crystal	space group	case	theory	result	observed
Sc2NiIn2Sn4	Cmmm	-	r2SCAN meta-GGA	theoretical density 7.10 g cm⁻³; signed distance to the hull of all other phases (positive above) 8 meV per atom; cohesive energy 3.77 eV atom⁻¹; electronic DOS g(E$_F$) 0.437 per eV per atom	-
Hg3 Na2 S4	Ibam	-	r2SCAN+rVV10	theoretical density 6.02 g cm⁻³; signed distance to the hull of all other phases (positive above) 64 meV per atom; cohesive energy 2.42 eV atom⁻¹	-
Cr1 Cu1 F6	P2/c	-	r2SCAN+U	theoretical density 4.28 g cm⁻³; signed distance to the hull of all other phases (positive above) 5 meV per atom	-
K1 Nb2 O5	P2$_1$/m	-	r2SCAN meta-GGA	theoretical density 4.02 g cm⁻³; cohesive energy 6.20 eV atom⁻¹; electronic DOS g(E$_F$) 0.157 per eV per atom	-
Pt3Ge	P4/mbm	-	r2SCAN meta-GGA	theoretical density 17.89 g cm⁻³; signed distance to the hull of all other phases (positive above) 38 meV per atom; cohesive energy 5.51 eV atom⁻¹; electronic DOS g(E$_F$) 0.17 per eV per atom	-
Au3 Na2 Sn1	P6$_3$/mmc	non-spin-polarized	r2SCAN meta-GGA	theoretical density 9.87 g cm⁻³; cohesive energy 2.95 eV atom⁻¹; electronic DOS g(E$_F$) 0.27 per eV per atom	-
O2 S1	Aea2	-	r2SCAN+rVV10	theoretical density 2.09 g cm⁻³; signed distance to the hull of all other phases (positive above) -32 meV per atom; cohesive energy 3.99 eV atom⁻¹	O2 S1 (phase not stated): density = 1.928 g/cm³ (82 K)
Li1 Mn1 O6 Si2	C2/c	-	r2SCAN+U+rVV10	theoretical density 3.48 g cm⁻³; signed distance to the hull of all other phases (positive above) 6 meV per atom	-
C2 N1 V4	R$\bar{3}$m	-	r2SCAN meta-GGA	theoretical density 5.93 g cm⁻³; signed distance to the hull of all other phases (positive above) 78 meV per atom; cohesive energy 6.30 eV atom⁻¹; electronic DOS g(E$_F$) 0.44 per eV per atom	-
La3 P2 Pd3 Sn1	P6$_3$/mmc	-	r2SCAN meta-GGA	theoretical density 7.38 g cm⁻³; signed distance to the hull of all other phases (positive above) 49 meV per atom; cohesive energy 5.03 eV atom⁻¹; electronic DOS g(E$_F$) 0.17 per eV per atom	-
Ag3 Au2 In5 Se10	C2	-	r2SCAN+rVV10	theoretical density 6.39 g cm⁻³; signed distance to the hull of all other phases (positive above) 42 meV per atom; cohesive energy 3.31 eV atom⁻¹	-
Li1 Tl1 Y1	P6$_3$/mmc	-	r2SCAN meta-GGA	theoretical density 7.01 g cm⁻³; signed distance to the hull of all other phases (positive above) -9 meV per atom; cohesive energy 3.00 eV atom⁻¹; electronic DOS g(E$_F$) 0.36 per eV per atom	-
wurtzite MgSe	P63mc	-	r2SCAN meta-GGA	theoretical density 3.26 g cm⁻³; signed distance to the hull of all other phases (positive above) -728 meV per atom; cohesive energy 3.59 eV atom⁻¹	MgSe (phase not stated): cohesive energy = 662 kJ/mol (heats of formation); MgSe (rock salt, Fm-3m): density = 4.2 g/cm³
Br3 Sb1	P2$_1$2$_1$2$_1$	-	r2SCAN+rVV10	theoretical density 4.48 g cm⁻³; cohesive energy 2.47 eV atom⁻¹	density = 4.36 g/cm³ (alpha, calculated from X-ray cell); Br3 Sb1 (phase not stated): cohesive energy = 2.25 eV per atom (heats of formation)
Ca1 Si1 Zn1	P6$_3$/mmc	-	DFT (PBE)	theoretical density 3.47 g cm⁻³; cohesive energy 2.98 eV atom⁻¹; electronic DOS g(E$_F$) 0.17 per eV per atom	-
As2 Ba1	Pc	-	r2SCAN+rVV10	theoretical density 5.40 g cm⁻³; signed distance to the hull of all other phases (positive above) -3 meV per atom; cohesive energy 3.77 eV atom⁻¹	-